{"compound": "Sb2SeTe2", "space_group": "P21/m", "system": "neutral Sb vacancy (next to 1 Se and 5 Te), 40-atom cell, from the pure elements", "method": "r2SCAN+D3(BJ)", "remark": "doubtful", "defect formation energy [eV]": 1.28}
{"compound": "Co₂Pt₃Ni₄", "space_group": "C2/m", "method": "GGA-PBEsol", "V/N [A^3/atom]": 12.1}
{"compound": "Hf₂Ga₂Al", "space_group": "Fdd2", "system": "(100)-oriented surface, 9.3 Å film", "method": "r2SCAN meta-GGA", "specific surface energy [J/m^2]": 1.77}
{"compound": "ordered Cd₀.₈Zn₀.₂O", "space_group": "R3m", "system": "copper replacing zinc, 1 in 4", "method": "r2SCAN meta-GGA", "a [Å]": 3.495, "c-axis lattice parameter [Å]": 43.44, "⟨dNN⟩ (dopant site, 4-fold coordination) [Å]": 2.044, "relative change in mean atomic volume [%]": -0.108}
{"compound": "Sc₂Te", "system": "film, in (100) orientation,, about 8 Å thick, with Al for the outermost Sc", "method": "GGA-PBEsol", "average nearest-neighbour interatomic distance [Å]": 2.873, "thickness excluding van der Waals radii [Å]": 5.354, "substituent–host nearest-neighbor distance in the film [Å]": 2.753}
{"compound": "ZnIn₂", "space_group": "Fm-3m", "system": "neutral oxygen in an interstitial position, 24-atom cell", "method": "r2SCAN meta-GGA", "remark": "doubtful", "density of states within about 0.4 eV of the Fermi energy [states/eV per atom]": 0.317}
{"compound": "orthorhombic gersdorffite (NiAsS)", "system": "(010)-oriented surface, 16.8 Å film", "method": "DFT-LDA", "density of states within about 0.2 eV of the Fermi energy [states/eV per atom]": 0.606}
{"compound": "VNiGa", "space_group": "P6₃/mmc", "system": "(11-20)-oriented surface, 8.2 Å film", "method": "MACE-MPA-0 (machine-learned potential)", "specific surface energy [J/m^2]": 1.69}
{"compound": "Ti3SiO8", "space_group": "Immm", "method": "r2SCAN meta-GGA", "formation energy per atom [eV/atom]": -3.20}
{"compound": "YCoAl5", "space_group": "P4/mmm", "system": "Fe substituting for Co, 25% Fe", "method": "PBEsol+DMFT", "largest long-lived d-shell local moment in the paramagnetic state [Bohr magnetons]": 0.180, "largest unscreened (instantaneous) d-shell local moment [Bohr magnetons]": 1.663}
{"compound": "FeSeO4", "space_group": "Pmn21", "method": "HSE12s", "remark": "not the ground state", "calculated band-gap energy [eV]": 3.54}
{"compound": "Ag₄Zn₃", "space_group": "Cmmm", "system": "neutral zinc vacancy, 28-atom cell, Zn-rich", "method": "GGA-PBEsol", "remark": "doubtful", "defect formation energy [eV]": 0.55}